Computed values

r2SCAN+rVV10 predicts that an Au (100)/CsHgF3 (100) stack has a shortest distance across of 2.72 Å and an interface dipole of -0.390 eV.
r2SCAN+rVV10 predicts that an Al (100)/TaN (11-20) [P-62m] stack has a shortest distance across of 1.91 Å.
r2SCAN+rVV10 predicts that a Pt (100)/Bi4Si3O12 (100) stack has a shortest distance across of 2.05 Å and an interface dipole of 0.105 eV.
r2SCAN+rVV10 gives a Nb3Sn (110)/NaO (10-10) stack a shortest distance across of 1.94 Å and an interface dipole of 2.61 eV.
r2SCAN+rVV10 predicts that an Au (110)/tetragonal BaTiO3 (110) stack, lattice match 2 has a shortest distance across of 2.17 Å and an interface dipole of 0.974 eV.
r2SCAN+rVV10 predicts that a Sr4As2O (001)/Cu3VSe4 (100) stack has a shortest distance across of 2.28 Å.
r2SCAN+rVV10 predicts that P6422 TaSi2(0001) on Pnma CaZrO3(010), fit 2 has a shortest distance across of 1.73 Å and an interface dipole of 1.05 eV.
r2SCAN+rVV10 gives an Al (100)/SiC (110) [F-43m] stack a shortest distance across of 2.00 Å and an interface dipole of -0.600 eV.
r2SCAN+rVV10 predicts that Pm-3n W(110) on Pmc21 ScAlN2(110) [wurtzite (10-10)], fit 2 has a shortest distance across of 1.98 Å and an interface dipole of 2.29 eV.
r2SCAN+rVV10 gives a Fe2B (001)/XeIF7 (001) stack a shortest distance across of 1.97 Å and an interface dipole of -2.10 eV.
r2SCAN+rVV10 predicts that P42/mnm RuO2(101) on Pnma GeS(100) has a shortest distance across of 1.84 Å and an interface dipole of 1.30 eV.
r2SCAN+rVV10 gives a Ti3Al (0001)/LaOF (001) stack a shortest distance across of 2.01 Å and an interface dipole of 1.15 eV.